| formula | symmetry | method | remark | bulk modulus B [GPa] |
|---|---|---|---|---|
| IrMn<sub>3</sub>Hf<sub>2</sub> | #166 | SevenNet-0 (machine-learned potential) | not the ground state; doubtful: it relaxed to a cell whose proportions differ from the given one's by over 8% | 174 |
| InAgPdNi | #47 | PBEsol | - | 152 |
| Sn<sub>3</sub>Tl<sub>3</sub>Sr<sub>2</sub>BaH<sub>3</sub> | #146 | MACE-MPA-0 (machine-learned potential) | - | 28 |
| SnBi<sub>12</sub>O<sub>20</sub> | #197 | PBEsol | - | 58 |
| AgY<sub>2</sub>Cd | #225 | N12 | - | 66 |
| PdTiZr | #107 | EAM (force field) | doubtful: it relaxed to a cell whose proportions differ from the given one's by over 8% | 142 |
| RhFe<sub>2</sub>Mo | #139 | r²SCAN | doubtful | 203 |
| LuOsH6 | R-3m | PBEsol | - | 90 |
| InMn<sub>2</sub>SbO<sub>6</sub> | #146 | PET-OMat-S (machine-learned potential) | not the ground state | 146 |
| Ga3Al3P4Sb2 | Pmm2 | PET-MAD-S 1.6 (machine-learned potential) | - | 67 |
| AuCa<sub>2</sub>P | #225 | PET-OMAD-S (machine-learned potential) | - | 58 |
| Al<sub>2</sub>ZnNiEu | #107 | HSE06 | - | 66 |
| V<sub>2</sub>CO | #123 | PBEsol | not the ground state | 282 |
| AlZn<sub>2</sub>AgS<sub>4</sub> | #121 | PET-MAD-S 1.6 (machine-learned potential) | - | 70 |
| LaGe | Pnma | PBEsol | - | 71 |
| GaMg<sub>7</sub> | #225 | PBEsol | - | 39 |